r2SCAN gives the 197Au Mössbauer effect in Pd3Au4Al4 (Immm) an Au quadrupole splitting of -2.09 mm/s, an EFG tensor eigenvalue V_zz for Au of -18.8 ×10²¹ V/m² and an EFG asymmetry parameter η at the Au site of 0.53.
r2SCAN predicts that the 197Au Mössbauer effect in Ta2IrAu (P4/mmm) has an Au quadrupole splitting of -2.60 mm/s, an EFG tensor eigenvalue V_zz for Au of -24.5 ×10²¹ V/m² and an EFG asymmetry parameter η at the Au site of 0.00.
r2SCAN+rVV10 predicts that the 197Au Mössbauer effect in KAu2UI8 (P-1) has an Au quadrupole splitting of -3.11 mm/s, an EFG tensor eigenvalue V_zz for Au of -27.2 ×10²¹ V/m² and an EFG asymmetry parameter η at the Au site of 0.69.
r2SCAN predicts that the 193Ir Mössbauer effect in La4Fe3IrSi4 (P-4m2) has an Ir quadrupole splitting of 0.32 mm/s, an EFG tensor eigenvalue V_zz for Ir of 1.92 ×10²¹ V/m² and an EFG asymmetry parameter η at the Ir site of 0.77.